{"formula": "PtHfS4", "sg": "P2/m, #10", "xc": "GW (G0W0 from PBE)", "calculated energy gap [eV]": 1.5}
{"formula": "In2Ga2P3As", "sg": "R3m", "xc": "PBEsol", "calculated energy gap [eV]": 0.2}
{"formula": "Na2SiO3", "sg": "Cmc21, #36", "xc": "GW (G0W0 from PBE)", "calculated energy gap [eV]": 6.9}
{"formula": "LiOH", "sg": "P4/nmm, #129", "xc": "LDA", "calculated energy gap [eV]": 4.1}